DFT results

rVV10 gives trigonal Re$_{3}$Se$_{4}$Te$_{2}$ in #164 a density of states within about 0.2 eV of the Fermi level of 0.814 states/eV per atom.
HSE06 gives Mn3Pb in Fm-3m (remark: not the ground state; without LO-TO splitting) a top optical phonon of 163 cm-1.
vdW-DF2 predicts that Ag5InF8 in I-4 has a volume of 15.0 Å³/atom.
r2SCAN+SOC predicts that tetragonal LaTiPt$_{2}$Zn intermetallic in #119 has a calculated band gap of 0.00 eV.
PET-MAD-S 1.6 (machine-learned potential) gives monoclinic zirconium tantalum aluminum carbide ZrTaAlC in #8 a bulk modulus of 139 GPa.
PBEsol predicts that tetragonal Rb$_{5}$AuO$_{2}$Te in #123 has an energy of formation of -1.03 eV/atom.
MACE-MPA-0 (machine-learned potential) predicts that BiTaS4 in I41/a (remark: without LO-TO splitting) has a top optical phonon of 374 cm-1.
PBEsol predicts that orthorhombic Al$_{2}$B$_{3}$As$_{3}$Sb$_{2}$ in #44 (under an applied pressure of 16 GPa) has a volume of 16.3 Å³/atom.
MACE-MPA-0 (machine-learned potential) gives cubic Nb$_{3}$In intermetallic in #223 (under an applied pressure of 6 GPa) a lowest optical phonon at the zone centre (negative if imaginary) of 74.02 cm⁻¹.
r2SCAN predicts that Tl2H2I3Br in Fmm2 (+1% biaxial strain in the (001) plane) has an energy relative to the unstrained cell of 0.558 meV/atom and a mean in-plane stress, positive in tension of 0.267 GPa.
r2SCAN gives tetragonal HfBi$_{2}$ intermetallic in #129 (remark: without LO-TO splitting) a top optical phonon of 149 cm-1.
PBEsol gives tetragonal Mo$_{2}$CuRh intermetallic in #123 (same cell size and shape as Mo$_{2}$IrRh) a density of states within about 0.2 eV of the Fermi level of 1.014 states/eV per atom, a mean Fermi velocity of 3.481 10⁵ m/s, a Drude plasma energy (mean over directions) of 5.805 eV, a Drude plasma energy (in the basal plane) of 5.971 eV, a Drude plasma energy (along c) of 5.458 eV and a resistivity times mean free path, ρλ (mean over directions) of 6.700 10⁻¹⁶ Ω m².